compound & symmetry & system & functional & remark & result \\
\hline
Ga2Al3 & C2/m & substitutional Zn on the Ga site, 1 in 12 & r2SCAN+D3(BJ)-ATM & doubtful & electronic DOS in a window of about ±0.4 eV centered on the Fermi energy 0.342 states/eV per atom \\
Ga2AlP3 & I-4m2 & - & PET-MAD-S 1.6+D3(BJ) (machine-learned potential) & - & heat of formation -0.6 eV atom⁻¹ \\
HfSSe & P3m1 & sheet, 1 layer & HSE06@PBE & - & calculated band-gap energy 1.5 eV \\
Cd4Mg2S3Se3 & P-3m1 & - & PBE+D2 & doubtful & electronic DOS in a window of about ±0.4 eV centered on the Fermi energy 0.082 states/eV per atom \\